DFT results

formula & system & theory & remark & log10(r$_{net}$ / s⁻¹) per site at 150 °C, competing reactions neglected & log10(r$_{net}$ / s⁻¹) per site at 250 °C, competing reactions neglected & log10(r$_{net}$ / s⁻¹) per site at 350 °C, competing reactions neglected \\
\hline
amorphous SiO2 with 4.1 OH per nm² & reaction O-H* + Ru(EtCp)2 → O-Ru(EtCp)* + EtCpH (Ru(EtCp)2 = bis(ethylcyclopentadienyl)ruthenium) at a full inhibitor layer of (dimethylamino)trimethylsilane (bound by SiMe3(NMe2) + H* → SiC3H9* + C2H7N; 2.8 per nm²), less one molecule per cell,, 1.45 nm² cell, gas at 10 Pa & transition-state theory on rev-vdW-DF2//r2SCAN+rVV10 & not checked against measurements; one patch of a glass that a learned potential made; the slab has a lower form; with estimated vibrations & -26.2 & -21.9 & -18.9 \\